Computed values

rhombohedral Ag3NO3Se (R3c, rhombohedral), Bi(Se), 1 of 4 replaced by r2SCAN meta-GGA => substitution energy E_sub 1.36 eV
zero-dimensional perovskite tetracesium lead hexabromide, In(Pb), 1 of 4 replaced by r2SCAN meta-GGA => substitution energy E_sub 0.97 eV
hexagonal CsAlF4 (P-62m), Ga substituting for Al, 1 in 6 by rMS-RPBEl (remark: doubtful: it includes the strain energy of another functional's geometry) => substitution energy E_sub 3.70 eV
hexagonal MgV4AlC2 (P-6m2, hexagonal), Pb(Al), 1 of 4 replaced by r2SCAN+rVV10+SOC => substitution energy E_sub 1.51 eV
orthorhombic chrome carbide (Cmcm, orthorhombic), Cr-site vanadium (site 1 of 2), 1 of 18 replaced by HSE06 hybrid DFT (remark: doubtful: it includes the strain energy of another functional's geometry) => substitution energy E_sub -1.88 eV
rhombohedral Y2Rh3Cu (R-3m, rhombohedral), Ni(Cu), 1 of 4 replaced by r2SCAN meta-GGA => substitution energy E_sub -0.21 eV
awaruite (Ni3Fe), Re(Ni), 1 of 24 replaced by DFT-LDA (remark: doubtful: it includes the strain energy of another functional's geometry) => substitution energy E_sub 0.64 eV
orthorhombic GeSiCSn (Pmc21, orthorhombic), P(Si), 1 of 8 replaced by HSE06 hybrid DFT => substitution energy E_sub 0.96 eV
orthorhombic Ti3Pt2Zn (Pmma, orthorhombic), Mn(Ti) (next to 6 Pt, 4 Ti and 2 Zn), 1 of 12 replaced by r2SCAN meta-GGA (remark: doubtful) => substitution energy E_sub 0.76 eV
HfZr3Ta2N6 (Cm), S substituting for N (next to 2 Hf, 2 Ta and 2 Zr), 1 in 18 by r2SCAN meta-GGA (remark: doubtful) => substitution energy E_sub 2.73 eV
tetragonal silver gallium selenide (P-4m2, tetragonal), Cd(Ga), 1 of 8 replaced by MACE-MPA-0+D3(BJ) (machine-learned potential) => substitution energy E_sub 0.45 eV
Si7C3 (Cm), Bi substituting for Si (site 4 of 7), 1 in 21 by SG4 => substitution energy E_sub 2.03 eV
hexagonal Ba4SrGaAl5 (P-6m2, hexagonal), In(Ga), 1 of 4 replaced by r2SCAN meta-GGA => substitution energy E_sub -0.52 eV
Pb2CdSeTe2 (P-3m1), Sb substituting for Te, 1 in 8 by DFT (PBEsol) => substitution energy E_sub 1.28 eV
monoclinic IrCo5Al6 (C2/m, monoclinic), Cu(Co) (site 1 of 3), 1 of 15 replaced by HSE06 hybrid DFT (remark: doubtful: it includes the strain energy of another functional's geometry) => substitution energy E_sub 1.17 eV
tetragonal MgMnSn (P4/nmm, tetragonal), Ca(Mg), 1 of 8 replaced by DFT (PBEsol) => substitution energy E_sub -0.40 eV
tetragonal Pd3AgS4 (P42/m, tetragonal), Se(S), 1 of 16 replaced by SCAN+rVV10 (remark: doubtful: it includes the strain energy of another functional's geometry) => substitution energy E_sub 0.31 eV
hexagonal LaCu3Ge2 (P63/mmc, hexagonal), Ga(Ge), 1 of 12 replaced by PET-OMat-S (machine-learned potential) => substitution energy E_sub 0.09 eV
Ti4TaAl5 (P4/mmm), Pb substituting for Al (site 2 of 3), 1 in 20 by DFT (PBEsol) => substitution energy E_sub 1.61 eV
monoclinic WAl4 (Cm, monoclinic), In(Al) (site 2 of 7), 1 of 24 replaced by HSE06 hybrid DFT => substitution energy E_sub 1.05 eV
hexagonal Nb2Cu3Si (P63/mmc, hexagonal), Cr(Nb), 1 of 12 replaced by MACE-MPA-0 (machine-learned potential) => substitution energy E_sub 0.77 eV
trigonal HfSnS2Te2 (P-3m1, trigonal), I(S), 1 of 8 replaced by optB88-vdW (remark: doubtful: it includes the strain energy of another functional's geometry) => substitution energy E_sub 0.15 eV
Mg2ScNbO6 (R3), S substituting for O (site 1 of 2), 1 in 24 by HSE06 hybrid DFT => substitution energy E_sub 4.47 eV
trigonal Mg3Y3AgCuZn (P3, trigonal), Al(Zn), 1 of 6 replaced by BEEF-vdW (remark: doubtful: it includes the strain energy of another functional's geometry) => substitution energy E_sub -0.14 eV
4H-silicon carbide, Sn(C) (site 2 of 2), 1 of 36 replaced by MS1 (remark: doubtful: it includes the strain energy of another functional's geometry) => substitution energy E_sub 8.38 eV
monoclinic LaAuO3 (P21/m, monoclinic), Co(Au), 1 of 6 replaced by r2SCAN meta-GGA => substitution energy E_sub -1.76 eV
cubic copper palladium nitride (Pm-3m, cubic), Pb(Pd), 1 of 8 replaced by BEEF-vdW => substitution energy E_sub 1.85 eV
trigonal Si2GeSn (P3m1, trigonal), Mg(Sn) (next to 3 Ge and 1 Si), 1 of 12 replaced by r2SCAN meta-GGA (remark: doubtful) => substitution energy E_sub 0.49 eV
orthorhombic LaPt2SnP (Cmme, orthorhombic), As(P), 1 of 6 replaced by r2SCAN meta-GGA => substitution energy E_sub 0.24 eV
rhombohedral BaIr2RhGa4 (R-3m, rhombohedral), Ni(Ir), 1 of 8 replaced by HSE06 hybrid DFT => substitution energy E_sub 0.54 eV
Mn5Si3-type Zr5Si3 (P63/mcm, hexagonal), Cd(Zr) (15-fold site), 1 of 20 replaced by r2SCAN meta-GGA => substitution energy E_sub 2.02 eV
tetragonal Ca8BiSb5 (I-4, tetragonal), Al(Sb) (site 1 of 2), 1 of 10 replaced by SCAN (remark: doubtful: it includes the strain energy of another functional's geometry) => substitution energy E_sub 1.94 eV